DFT results

Formula & System & Functional & Remark & Result \\
\hline
ZrCl4 adsorbed on amorphous Al2O3 with 7.2 OH per nm² & coverage 0.90 per nm², intact & HSE06-D3//r2SCAN+rVV10 & not checked against measurements; one small patch, and a learned potential made the glass; the surface is metastable, as it has a lower form; a bond of the surface opens & ΔE$_{ads}$ (negative means binding) -2.76 eV \\
N* on clean rutile TiO$_{2}$(110) & coverage of 0.87 × 10¹⁴ cm⁻² & RPBE-D3//r2SCAN+rVV10 & not checked against measurements; depends on the slab's thickness; at best metastable, as a reacted form is lower in r2SCAN+rVV10 & ΔE$_{ads}$ (negative means binding) -1.17 eV; adsorption energy with respect to 1/2 N$_{2}$(g) 3.89 eV \\
benzotriazole adsorbed on 4H-SiC(0001), with one OH on each top Si atom & associative (non-dissociative) adsorption at 1.02 nm⁻² & rev-vdW-DF2//r2SCAN+rVV10 & not checked against measurements; an idealized termination & ΔE$_{ads}$ (negative means binding) -0.64 eV \\
AlMe2Cl on Cl-terminated Si(100)-(2×1) with one Cl per dimer atom & associative (non-dissociative) adsorption at 0.85 nm⁻² & HSE06-D3//r2SCAN+rVV10 & not checked against measurements; counts from the monomer, though the vapour can be largely dimers; at best metastable, as a reacted form is lower in r2SCAN+rVV10 & ΔE$_{ads}$ (negative means binding) -0.46 eV \\
AlMe3 adsorbed on fluorinated monoclinic HfO2(-111), with 18.3 F per nm² & associative (non-dissociative) adsorption at 0.76 nm⁻² & HSE06-D3//r2SCAN+rVV10 & not checked against measurements; partly dissociated, with a bond stretched by over 18%; counts from the monomer, though the vapour can be largely dimers; the surface is metastable, as it has a lower form; at best metastable, as a reacted form is lower in r2SCAN+rVV10; a bond of the surface opens & ΔE$_{ads}$ (negative means binding) -1.03 eV \\
WOI$_{3}$(ads) on Si-terminated WSi$_{2}$(112), tetragonal phase & - & RPBE//rev-vdW-DF2 & the same calculation in rev-vdW-DF2 missed its lab check; the surface itself rearranges; some starts fell apart, so it may be short-lived & binding energy to the surface (negative if bound) -1.83 eV; energy of formation from W(s), HI(g), H$_{2}$O(g) and H$_{2}$(g) -2.45 eV \\
C$_{2}$H$_{6}$ on the (10$\bar{1}$1) surface of ruthenium & - & RPBE//rev-vdW-DF2 & the same calculation in rev-vdW-DF2 missed its lab check & binding energy to the surface (negative if bound) 0.22 eV; E$_{f}$ (vs. CH$_{4}$(g), H$_{2}$(g)) 1.04 eV \\
N$_{2}$ adsorbed on Ir(211) already carrying 11.0 F adatoms per square nanometre & slab cell with a surface area of 1.09 nm² & rev-vdW-DF2 & this method missed its lab check on clean surfaces; the layer rearranges into a higher form than its reference, and a lower one may exist & binding energy to the surface (negative if bound) -0.15 eV; E$_{ads}$ − E$_{ads}$(clean surface), positive if weaker 0.84 eV \\